First-principles data

hybrid DFT (HSE06) gives interstitial H near the interface of amorphous Al2O3 on bixbyite In2O3(001) (2.1 Å into the bixbyite In2O3 from interface 1, bonded to 1 O at charge +1, bonded to 1 In at charge -1) (remark: one site in one model; one charge is only metastable; not converged with the cell's size; its depth differs with its charge; this method missed its lab check) a +1/-1 thermodynamic transition level with respect to the VBM of bixbyite In2O3 of 3.81 eV, a transition level below conduction band of bixbyite In2O3 (+1/-1) of -1.21 eV, a (+1/-1) charge transition level above the a-Al2O3 VBM of 3.96 eV and an Ec − E(+1/-1), amorphous Al2O3 of 1.48 eV.

PBEsol ΔSCF on r2SCAN+rVV10 geometries predicts that a Ge atom (in GeH3; bonded to 3 H, and to Pt of the surface) of the adsorbed product of the step GeH4 → GeH3* + H* on Pt(111) (clean surface) (surface concentration Γ = 0.94 nm⁻²) (remark: not checked against measurements; the program warned about the relaxation's electronic state; a 3p hole stands in for the 3d one; the product may have lower forms) has a work-function-corrected Ge 3d5/2 binding energy shift vs. Ge with 4 bonded H neighbours in GeH4 vapour (Φ of the adsorbate-free surface added) of -2.17 eV.

harmonic transition-state theory on optB88-vdW//rev-vdW-DF2 predicts that the reaction SiHCl3* → SiHCl2* + Cl* on Ni/Si-terminated NiSi(111) precovered with 1.7 CH2CHCH2 per nm² (1.16 nm² cell) (remark: the same calculation in rev-vdW-DF2 missed its lab check on clean surfaces' barriers; any barrier to entering the layer is left out; the saddle is mainly another motion than the bond's breaking) has a log10 of the probability of reaction per impinging gas molecule at 300 °C, provided the layer does not block it of -2.0.

HISS predicts that interstitial H in amorphous In-Hf-Zn-O with an In:Hf:Zn atomic ratio of 3:1:2 (averaged over samples) (remark: a learned potential made the glass; not checked against measurements) has an E_CBM − ε(+1/-1) for the lowest-energy site at each q (hydride only at q = -1) of -0.28 eV.

RPBE//r2SCAN+rVV10 predicts that the reaction Ni* + 2 HCl(g) + 2 pyridine(g) → NiCl2(py)2(g) + H2(g) (py = pyridine) at the added Ni atom (originally bonded to 3 Ni) on adatom on Ni(111) (1.30 nm² surface cell) (remark: not checked against measurements; a structure isn't fully relaxed; another spin state is close in energy) has a ΔE_rxn per atom removed (overall reaction) of -1.54 eV.

HISS gives near-interface V_Al, SiO2 on the polar faces of Al0.25Ga0.75N (1.4 Å deep in Al0.25Ga0.75N from interface 2, the N-polar (000-1) face of Al0.25Ga0.75N in contact with SiO2, 4-fold N coordinated) (remark: one site in one model; the same calculation in HSE06 missed its lab check) a -1/-2 trap level above the Al0.25Ga0.75N valence band edge of 2.49 eV and a -2/-3 trap level above the Al0.25Ga0.75N valence band edge of 3.47 eV.

PBEsol ΔSCF on r2SCAN+rVV10 geometries gives a Cl atom (bonded to 2 Zr of the surface) of reacted PCl3 (split into Cl2P (on O and Zr) and Cl (on Zr)) on bare monoclinic ZrO2(-111) (coverage 0.75 per nm²) (remark: its lab check passed, but had no case like this; other products may be lower) a Cl 2p3/2 binding energy (referenced to the vacuum level of the adsorbate-free surface, calibrated to one measured line) of 203.35 eV.

hybrid DFT (HSE06) predicts that the Ge_Si–B_Si pair in β-Si3N4 (lowest formation energy configuration for each q) (remark: not checked against measurements) has a change in defect formation energy at -1.5% volumetric strain under hydrostatic deformation, charge state -1, Fermi level at the VBM of -77 meV, a change in defect formation energy at +1.5% volumetric strain under hydrostatic deformation, charge state -1, Fermi level at the VBM of 71 meV, a formation enthalpy change of the defect in charge state -1 with -2% equibiaxial strain in the (001) plane, Fermi energy at the valence-band edge of -192 meV, a formation enthalpy change of the defect in charge state -1 with +2% equibiaxial strain in the (001) plane, Fermi energy at the valence-band edge of 142 meV, a ΔE_form (-1% strain, uniaxial stress ∥ [100], q = -1, EF at VBM, most stable orientation) of -35 meV and a ΔE_form (+1% strain, uniaxial stress ∥ [100], q = -1, EF at VBM, most stable orientation) of 16 meV.

DFT (r2SCAN) gives the O_N–Al_B pair in hexagonal BN (at the measured lattice, charge +1, atom: N with 2 B at 1.40 to 1.42 Å and 1 Al at 1.74 Å, 1.7 Å from the defect) a N Bader charge q (ground state) of -2.25 e and a N Bader charge variation ΔQ with respect to the perfect lattice of -0.03 e.

HSE06 on r2SCAN geometries predicts that a Ga atom (bonded to 4 O at 1.80 to 1.90 Å) (the 4th highest in coupling of 5 such) in amorphous In-Ga-O with In:Ga = 1:2 (defect-free, melt-quenched sample 6) (remark: such values missed their lab check; a learned potential made the glass) has a ⁷¹Ga C_Q of -16.4 MHz.

DFT (PBEsol) predicts that the band of the O-H stretch of hydrogen-bonded OH bonded to Si (the lower in wavenumber of 2 such; one mode per cell) at the reacting site before the step O-H* + SiMe3(OMe) → O-SiMe2(OMe)* + CH4 on amorphous SiO2 slab bearing 4.1 OH per square nanometer of surface (cell area 1.5 nm²) (remark: one small patch, and a learned potential made the glass) has a mean length of the bonds involved in the stretch of 0.993 Å.

hybrid DFT (HSE06) gives a •Ge≡Si3 dangling-bond center close to the SiO2/relaxed Si0.75Ge0.25(001) interface (0.5 Å into the Si0.75Ge0.25 from interface 2, total charge 0, reaction: Ge• + HF → Ge-F + H) (remark: one path at one site in one model; the released atom ends up bonded, not free; the products have a lower arrangement; not checked against measurements) a back-reaction barrier, Eb,rev of 1.26 eV and a ΔE = E_final − E_initial of 0.06 eV.

r2SCAN with HSE06 band edges gives the Zr_Mg defect in ordered Mg0.25Zn0.75Se (P-43m) (ordered alloy) a maximum stable charge state of 2 e and a minimum stable charge q_min of 0.00 e.

r2SCAN+rVV10 predicts that O diffusion along the metastable form of the coincidence interface of Mo(110) with two sheets of graphene (16:22 coincidence cell, 6.2° rotation, graphene strained -0.1% and -2.6%) (remark: the same calculation in r2SCAN missed its lab check; an idealized interface; the clean interface may be only metastable) has an energy of O in the substitutional position above its ground-state configuration there of 0.87 eV.

DFT (r2SCAN) predicts that an O atom (bonded to 3 In and 1 Ga; 2.77 Å from the defect) at an O vacancy holding one H (charge +1; as H on metal; the missing O was bonded to 1 In, 1 Ga and 1 Zn; nearest metals Zn at 1.8 Å, In at 2.0 Å, Ga at 2.5 Å, Ga at 3.3 Å and In at 3.7 Å) in a-InGaZnO4 obtained at a quenching rate of 3 K ps⁻¹ (remark: not checked against measurements; a learned potential made the glass; without the cell's charged background, about 0.2 eV higher per unit of positive charge; with the core hole its sign may differ) has a ΔEB(O 1s, initial state) with respect to the pristine-film O average of 0.21 eV and an O 1s binding energy shift in the initial-state approximation, relative to the same atom without the defect of 0.15 eV.

HSE06 on r2SCAN geometries predicts that an O atom (bonded to 2 In and 2 Zn; 2.63 Å from the defect) at an O vacancy holding two H (charge 0; as two H on metals; the missing O was bonded to 2 In and 1 Zn; nearest metals Zn at 2.0 Å, In at 2.1 Å, Zn at 2.9 Å, In at 3.1 Å and Zn at 3.4 Å) in amorphous InGaZnO_x (In/Ga/Zn molar ratio 2/1/2) (remark: such values missed their lab check; a learned potential made the glass; includes a lasting rearrangement of the glass) has a ¹⁷O QCC (C_Q) of 1.53 MHz.

DFT (r2SCAN) gives an In atom (neighbours O at 2.01, 2.05, 2.25 and 2.54 Å; nearest metal In at 3.24 Å; 2.13 Å from the defect) with the most spin in its sphere at an O vacancy (charge +1; the missing O was bonded to 2 In and 2 Zn; nearest metals Zn at 2.1 Å, In at 2.1 Å, Zn at 2.2 Å, In at 2.3 Å and Ga at 3.7 Å) in amorphous InGaZnO_x (In/Ga/Zn molar ratio 5/1/6) (remark: a learned potential made the glass; the structure isn't a minimum in HSE06; it may ionize in a larger cell; this form is never the stable one in HSE06) a s-projected atomic spin population (PAW sphere) of 0.077 electrons, an on-site p spin magnetisation within the PAW radius of 0.052 electrons and a d contribution to the atomic spin moment inside the PAW sphere of 0.009 electrons.

hybrid DFT (HSE06) gives the Li_Ga–F_O pair in beta-Ga2O3 (C2/m) (charge 0, spin 1/2, on the Ga site with 4 O at a mean 1.84 Å and the O site with 3 Ga at a mean 1.91 Å, about C1 symmetry, nucleus: O with 2 Ga at 1.89 to 2.02 Å and 1 Li at 1.95 Å, with the most spin) a spin-up minus spin-down p occupation in the atom's PAW sphere of 0.678 electrons.

DFT (r2SCAN) predicts that W at the coincidence-site interface formed by Cu(111) and 3C-SiC(-1-1-1) with C termination (solute at an Cu site, 0.6 Å from the interface plane, 0.72 nm² of interface per solute atom, matching 13:9 surface unit cells, rotated 13.9°, SiC at -1.4% and -1.4% strain) (remark: not checked against measurements; an idealized interface, with no sites tried inside the SiC) has a dopant or impurity segregation energy, bulk Cu substitutional site as zero (negative if trapped) of -0.52 eV.

G0W0@ωB97X-D3(BJ)//ωB97X-D3(BJ) gives gaseous InHF2 (name: difluorohydridoindium) (remark: not checked against measurements) an IE of occupied level 2, numbered from the top with degenerate levels merged of 13.6 eV, an IE of occupied level 3, numbered from the top with degenerate levels merged of 14.1 eV, an IE of occupied level 4, numbered from the top with degenerate levels merged of 14.3 eV, an IE of occupied level 5, numbered from the top with degenerate levels merged of 16.1 eV, an IE of occupied level 6, numbered from the top with degenerate levels merged of 26.0 eV and an IE of occupied level 7, numbered from the top with degenerate levels merged of 26.4 eV.

r2SCAN+rVV10 predicts that the reaction Si-CH3 + CH3OH → Si-OCH3 + CH4 of one molecule with one Si-CH3 bond in Si22C22O33H66 supercell representing low-k OSG (SiCOH) with one terminal methyl per Si (one typical bond, r = 1.84 Å, θ(Si–C–X) = 110°/111°/113°, nearest neighbors of attacked Si: 3 O and 1 C, of leaving C: 3 H and 1 Si) (remark: this method missed its lab check on reaction energies; the glass is a bond-switching model) has a reaction free energy ΔG (T = 25 °C, p = 1 bar for each gas, byproduct desorbed into the gas) of -1.17 eV, a reaction free energy ΔG (T = 400 °C, p = 1 bar for each gas, byproduct desorbed into the gas) of -1.04 eV and a reaction free energy ΔG (T = 900 °C, p = 1 bar for each gas, byproduct desorbed into the gas) of -0.86 eV.

RPBE//rev-vdW-DF2 predicts that the reaction Si2Cl6* → 2 SiCl3* on Si-terminated CoSi2(111) precovered with 3.4 (Cp) per nm² (surface cell area 1.49 nm²) (remark: the layer rearranges into a higher form than its reference, and a lower one may exist; the search may have missed a lower arrangement of the layer; the barrier may be too low, as DFT didn't follow the whole path; DFT didn't follow the whole path; the reactant is unbound in this method, so this means little) has an activation energy (Ea) relative to the adsorbed reactant state of 4.84 eV.

HSE06-D3(BJ)//r2SCAN+rVV10 gives the etch step (*Ge)(*GeH)GeCl2 + Cl2(g) → (*GeH)GeCl3 + *GeCl (Cl2 breaking the Ge-Ge back bond; once the site has reacted with 1 HCl) on Ge(110), with one H on each top Ge atom (1.36 nm² cell) (remark: not checked against measurements) an energy of the product relative to the separated reactants of -3.38 eV.

hybrid DFT (HSE06) gives the H_i–Vac_Si pair in 4H-SiC (P6_3mc) (h configuration on the Si sublattice, M(q = 0) = 1 μ_B, M(q = -1) = 2 μ_B) (remark: may be a broken-symmetry spin state; the spin is unsure) a total mass-weighted distortion ΔQ (0/-1) of 0.72 amu^½ Å and a maximum ionic displacement between the 0 and -1 charge states of 0.07 Å.

RPBE on r2SCAN+rVV10 geometries gives a capacitor at V = 0 (film: wurtzite Al0.67Sc0.33N (0001), both electrodes: TiN (111) with Ti termination) (8 cation planes thick, ordered alloy with zigzag chains of the rarer cation, rock-salt TiN strained to fit the film, single domain, with 1/3 O added for each outermost cation at its top interface, polarized away from the top interface) (remark: not checked against measurements; the electrode is strained by up to 5.6%; an interface reacted; sensitive to spin; carriers spilled into the film in r2SCAN+rVV10, so barriers and fields reflect a pinned band edge, not the interface) an out-of-plane internal field E_int in the film (positive if parallel to the polarization) of 10.9 MV/cm.

DFT (r2SCAN) gives In at an Zr site in a-Ru50Zr50 (average over sites) (remark: not checked against measurements; a learned potential made the glass; only 1 site gave a value) a substitution energy with bulk In and bulk Zr as reference states of 0.83 eV.

PBEsol on rescaled r2SCAN geometries predicts that the S–vacancy complex in Ta (Im-3m) (S neighboring 5 Ta, incl. vacancy formation, μ_S from S2(g)) (remark: not checked against measurements) has a dissolution energy neglecting zero-point vibrations of -0.69 eV and a zero-point-corrected dissolution energy (zero-point term from r²SCAN) of -0.67 eV.

r2SCAN+rVV10 predicts that α-PbO2-type TiO2 with 1 Dy for Ti and 1 Ta for Ti in 16 formula units (lowest arrangement found, stress-free) (remark: this method missed its lab check; the rutile cell can't hold a distortion that may lower it; these methods wrongly put other TiO2 phases below rutile; the α-PbO2-type cell's phonons weren't tested) has a relative phase energy E − E(rutile) of -53.7 meV per formula unit.

DFT (PBEsol) gives randomly distributed Ag_Ir substitutional defects in Ir (Fm-3m) (12.0 defects per 100 lattice sites) a calculated density of 21.1 g/cm3 and a volume change relative to the perfect crystal with the same number of lattice sites (uncertainty at least 0.5 percentage points) of 1.7 %.

HSE06 on r2SCAN geometries gives an O atom (bonded to 4 In at 2.12 to 2.24 Å) in a-In2O3 (defect-free, melt-quenched sample 7) (remark: such values missed their lab check; a learned potential made the glass) a ¹⁷O QCC (C_Q) of -1.73 MHz.

DFT (r2SCAN) gives the 12 non-hydroxyl O atoms (those within 4 Å of the defect) at interstitial H (charge +1; as a hydroxyl; nearest metals Zn at 2.2 Å, Ga at 2.3 Å, Zn at 2.4 Å, Zn at 2.6 Å and Ga at 2.6 Å) in amorphous Ga-Zn-O with Ga:Zn = 1:1 (remark: not checked against measurements; a learned potential made the glass; without the cell's charged background, about 0.2 eV higher per unit of positive charge) an average initial-state O 1s BE shift vs. the same atoms in the defect-free cell of 0.10 eV.

G0W0@ωB97X-D3(BJ)//ωB97X-D3(BJ) predicts that gaseous CrO2(OH)(OtBu) (name: (tert-butoxo)(hydroxo)dioxochromium) (remark: not checked against measurements) has an IE of occupied level 1, numbered from the top with degenerate levels merged of 10.8 eV, an IE of occupied level 2, numbered from the top with degenerate levels merged of 11.1 eV, an IE of occupied level 3, numbered from the top with degenerate levels merged of 11.6 eV, an IE of occupied level 4, numbered from the top with degenerate levels merged of 12.2 eV, an IE of occupied level 5, numbered from the top with degenerate levels merged of 12.7 eV and an IE of occupied level 6, numbered from the top with degenerate levels merged of 13.0 eV.